{"compound": "indium(I) chloride (InCl)", "space_group": "Cmcm", "method": "HSE06@PBE", "calculated bandgap [eV]": 1.21}
{"compound": "ZrHfGeN", "space_group": "R3m", "method": "PW91", "calculated bandgap [eV]": 0.00}
{"compound": "cubic perovskite barium zirconate", "system": "at 8 GPa, starting from the P4mm structure", "measured": "BaZrO3 (cubic perovskite, Pm-3m) at ambient pressure: band gap = 5.33 eV", "method": "WC", "calculated bandgap [eV]": 3.24}
{"compound": "ordered CaHf0.5Zr0.5O3", "space_group": "Fm-3m", "system": "same cell size and shape as Pb2HfZrO6", "method": "r²SCAN", "calculated bandgap [eV]": 4.00}
{"compound": "ordered Ge0.25Si0.75", "space_group": "P-4m2", "system": "-4.5% (001) biaxial strain", "method": "GGA-PBE", "calculated bandgap [eV]": 0.00}
{"compound": "Ti2S3Se", "space_group": "P3m1", "system": "on the lattice of Zr2S3Se", "method": "PBE+D3(BJ)", "remark": "doubtful: the gap is so narrow that the bands may be crossed or inverted", "calculated bandgap [eV]": 0.09}
{"compound": "CsRbHfF6", "space_group": "P3m1", "system": "+2% axial strain in the [11-20] direction", "method": "HSE06@PBE", "calculated bandgap [eV]": 9.17}
{"compound": "TaWN2", "space_group": "P-6m2", "system": "-0.75% (10-10) biaxial strain", "method": "GGA-PBE", "calculated bandgap [eV]": 0.00}